First-principles data

1. amorphous InGaZnO4 of low density (4.75 g/cm³), H atom (of a hydroxyl; nearest O at 0.968 and 2.65 Å; its O has Zn at 1.99 Å (which has 4 O), In at 2.12 Å (4 O), In at 2.54 Å (5 O)) at an O vacancy holding two H (charge +2; as one H on metal and a hydroxyl; the missing O was bonded to 1 In and 3 Zn; nearest metals Zn at 1.9 Å, In at 1.9 Å, Zn at 2.0 Å, Zn at 3.1 Å and Zn at 3.2 Å): HSE06 on r²SCAN geometries (remark: such values missed their lab check, which had only other elements; a learned potential made the glass) ²H quadrupole coupling constant C_Q 0.295 MHz, EFG tensor asymmetry 0.06